Simulation summary

According to r2SCAN+rVV10, one H2O molecule in amorphous Al2SiO5 (at one cell's bottleneck, in a ring of 3 Al, 4 Si and 7 O atoms, centred 1.45 Å from the nearest atom of the undisturbed glass, closest contact H to O 1.71 Å, at the transition state) (remark: a learned potential made the glass; for the intact gas, which may also react with the glass) has an ω_harm of the guest (highest mode, fixed host) of 3500 cm-1, a rigid-host harmonic frequency ω of guest mode 2 (in descending order of frequency) of 3400 cm-1, a rigid-host harmonic frequency ω of guest mode 3 (in descending order of frequency) of 1640 cm-1, an ω_harm of the guest (4th highest mode, fixed host) of 860 cm-1, an ω_harm of the guest (5th highest mode, fixed host) of 810 cm-1 and an ω_harm of the guest (6th highest mode, fixed host) of 580 cm-1.